DFT results

DD-RSH-CAM predicts that InAlSe3 [Cmc2_1] ((010) biaxial strain, ε_∥ = +3%, ε_⊥ = 0) has a calculated minimum vertical band gap of 2.245 eV. TASK predicts that Pb3ZnSeTe3 [P3m1] has a calculated minimum vertical band gap of 2.047 eV. DFT (PBEsol) gives tetragonal calcium titanium oxide (uniaxial strain ∥ [001]: -2.25%, transverse dimensions constant) a calculated minimum vertical band gap of 2.361 eV. In experiments on unstrained CaTiO3 (orthorhombic perovskite, Pnma), the smallest direct gap is 3.5 eV (Gamma-Gamma, approximate). HSE06 hybrid DFT gives Ba3SeO6 [R-3] a calculated minimum vertical band gap of 4.792 eV. MN12-SX predicts that tetrafluoromethane phase II (8 GPa) has a calculated minimum vertical band gap of 13.28 eV. HSE06 hybrid DFT predicts that Y4Hf3Zr3O18 [Cm] (5 GPa) has a calculated minimum vertical band gap of 4.519 eV and a m_h* (harmonic average over directions) of 1.275 m₀. HSE06 hybrid DFT predicts that Rb3TcO4 [I-42m] (-2% uniaxial strain along [100]) has a calculated minimum vertical band gap of 2.594 eV, an E_strain of 1.258 meV/atom and a σ_uniaxial (tensile > 0) of -0.888 GPa. DFT (PBEsol) predicts that CuGaSnSe4 [I-4] ((001) biaxial strain, ε = -1%) has a calculated minimum vertical band gap of 0.251 eV. TASK gives Hg2MgZn3S6 [Pm] a calculated minimum vertical band gap of 2.101 eV. GLLB-SC predicts that Ca2TiO4 [I4/mmm] has a calculated minimum vertical band gap of 4.321 eV. HISS predicts that PbNb6O16 [Amm2] has a calculated minimum vertical band gap of 4.021 eV. vdW-DF3-opt2 gives C3H3BrN2O3 [P21/m] a calculated minimum vertical band gap of 3.151 eV. TPSSh gives Au2ZnSiSeTe3 [P1] a calculated minimum vertical band gap of 1.280 eV. HSE06+D3(BJ) predicts that GeH3BCl5PSn [P2_1/m] (1 GPa) has a calculated minimum vertical band gap of 2.968 eV. DFT-LDA predicts that Sc2GeSe4 [Fd-3m] has a calculated minimum vertical band gap of 0.824 eV. ωB97X predicts that C6H5N3OS [P21] (at 2 GPa) has a calculated minimum vertical band gap of 8.247 eV.